## hydroxylated hexagonal La2O3(0001), with 10.0 OH per nm², surface O atom (bonded to 3 La, and to Al of the adsorbate; 0.8 Å below the adsorbate-free surface's top heavy atom) beside the adsorbed product of the step O-AlEt2* + H2O → O-AlEt(OH)* + C2H6 (earlier: AlEt3 monomer binds at O-H and loses Et as C2H6), coverage 0.83 per nm²
r²SCAN on r²SCAN+rVV10 geometries results
remark: one of several forms of this termination; the surface is metastable, as it has a lower form; the product may have lower forms; a little less sure, as it converged slowly
Bader charge of O (with the core hole, counting its charge): -0.89 e

## terbium-doped tetragonal HfO2 (space group P42/nmc) with Tb on 6.25% of its cation sites and compensating vacancies on 1.56% of its O sites, stress-free, Hf30Tb2O63 SQS supercell, one configuration
r²SCAN+rVV10 results
remark: not checked against measurements
shortest edge of the pseudocubic cell: 5.068 Å
middle edge of the pseudocubic cell: 5.078 Å
longest edge of the pseudocubic cell: 5.156 Å

## paraguanajuatite (bismuth selenide), sodium atom occupying a bismuth lattice site (Na_Bi)
HSE06 results
remark: spin-orbit coupling matters here, and is left out; a charge may not be stable; this method missed its lab check
transition level above valence band (+2/-2): 0.03 eV
transition level below conduction band (+2/-2): 0.81 eV

## ZrO2 (P21/c), baddeleyite structure, axes a < b < c, β = 99°, in tension along [100], other stresses relaxed
RPBE results
remark: not checked against measurements; the functionals may not fail in the same way; the crystal gives way abruptly
engineering tensile strain at the peak stress: 6.2 %

## C6H6 adsorbed on the Ir(100) surface
RPBE//rev-vdW-DF2 results
remark: the same calculation in rev-vdW-DF2 missed its lab check
adsorption energy (negative if bound): -1.42 eV
formation energy (against CH4(g) and H2(g)): 5.58 eV

## surface reaction CH3C(CH3)C(CH3)CH3_ads → CH3C(CH2)C(CH3)CH3_ads + H_ads on RuAl(110), Al/Ru termination
harmonic transition-state theory on RPBE//rev-vdW-DF2 results
remark: the reactant is unbound in this method, so this means little
log10 of the forward rate constant in s⁻¹ (200 °C): 8.8
log10 of the forward rate constant in s⁻¹ (300 °C): 9.4
log10 of the forward rate constant in s⁻¹ (400 °C): 9.8

## interstitial O near the interface of Al2O3 on Al0.25Ga0.75N(0001), 0.5 Å into the Al0.25Ga0.75N from interface 1, the Ga face, (0001), of Al0.25Ga0.75N against Al2O3, bonded to 1 Al + 3 Ga at charge +2, bonded to 1 Al + 2 Ga at charge -2, Fermi level at the VBM of Al0.25Ga0.75N, against O2 molecules
HSE06 results
remark: one site in one model; includes a wider rearrangement of the stack; its depth differs with its charge; not checked against measurements
formation energy (charge -1): 3.98 eV

## gas-phase dissociative ionization e⁻ + Cu(NMe2)2 → Cu(NMe2) + NMe2⁺ (rearranged) + 2 e⁻
ωB97M-V//ωB97X-D3(BJ) results
remark: not checked against measurements
thermochemical threshold energy at 0 K: 8.20 eV